orthorhombic intermetallic Mo2RhNi in Pmmm | GGA-PBEsol | wavenumber of the lowest-lying optical phonon at the Brillouin zone centre (negative if imaginary) 131.1 cm⁻¹
rhombohedral KNa2BiBr6 (potassium sodium bismuth bromide) in R3 | GGA-PBEsol | wavenumber of the lowest-lying optical phonon at the Brillouin zone centre (negative if imaginary) 39.86 cm⁻¹ | relative permittivity εr (electronic contribution, averaged over directions) 3.444 | n∞ (orientational average) 1.856 | birefringence Δn (ne − no) -0.007
monoclinic CaScCuTe3 (calcium scandium copper telluride) in P2_1/m | r²SCAN | wavenumber of the lowest-lying optical phonon at the Brillouin zone centre (negative if imaginary) 40.19 cm⁻¹ | lattice thermal conductivity at 300 K, averaged over x, y and z 1.851 W/(m K) | lattice thermal conductivity (κxx + κyy + κzz)/3 at 300 K with one isotope per element 1.860 W/(m K)
MnAl in Pm-3m, -0.8% biaxial strain in the (110) plane | HSE06 | wavenumber of the lowest-lying optical phonon at the Brillouin zone centre (negative if imaginary) 279.9 cm⁻¹
Zr2Ta2C3Si in Imm2 | GGA-PBEsol | wavenumber of the lowest-lying optical phonon at the Brillouin zone centre (negative if imaginary) 83.70 cm⁻¹
trigonal Sc3N2 (scandium nitride) in P-3m1, +1.5% isotropic strain within the (0001) plane | PET-OMat-S (machine-learned potential) | wavenumber of the lowest-lying optical phonon at the Brillouin zone centre (negative if imaginary) 140.0 cm⁻¹
rhombohedral Pb4ZnS4Se in R3m | r²SCAN | wavenumber of the lowest-lying optical phonon at the Brillouin zone centre (negative if imaginary) -39.30 cm⁻¹
FeTe in P63/mmc, on the lattice of PdTe | HISS | wavenumber of the lowest-lying optical phonon at the Brillouin zone centre (negative if imaginary) 119.4 cm⁻¹
hexagonal close-packed platinum | SevenNet-0 (machine-learned potential) | wavenumber of the lowest-lying optical phonon at the Brillouin zone centre (negative if imaginary) 56.02 cm⁻¹
antiperovskite Ti3AlC, +0.75% axial strain in the [110] direction | HSEsol | wavenumber of the lowest-lying optical phonon at the Brillouin zone centre (negative if imaginary) 219.7 cm⁻¹
orthorhombic Hg2ZnSSe2 in Imm2, with the lattice vectors of Cd2ZnSSe2 | GGA-PBEsol | wavenumber of the lowest-lying optical phonon at the Brillouin zone centre (negative if imaginary) 21.10 cm⁻¹
orthorhombic ScWN3 (scandium tungsten nitride) in Ama2 | r²SCAN | wavenumber of the lowest-lying optical phonon at the Brillouin zone centre (negative if imaginary) 89.59 cm⁻¹ | relative permittivity εr (electronic contribution, averaged over directions) 7.825 | n∞ (orientational average) 2.797
pyrochlore Lu2V2O7, at a pressure of 3 GPa | GGA-PBEsol | wavenumber of the lowest-lying optical phonon at the Brillouin zone centre (negative if imaginary) -311.2 cm⁻¹
BaAuSi2Ge in I4mm | HSE06 | wavenumber of the lowest-lying optical phonon at the Brillouin zone centre (negative if imaginary) 91.85 cm⁻¹
wurtzite SiGe, at a pressure of 1 GPa | r²SCAN | wavenumber of the lowest-lying optical phonon at the Brillouin zone centre (negative if imaginary) 76.18 cm⁻¹
orthorhombic Pb3SiGe4 in Amm2 | GGA-PBEsol | wavenumber of the lowest-lying optical phonon at the Brillouin zone centre (negative if imaginary) 15.98 cm⁻¹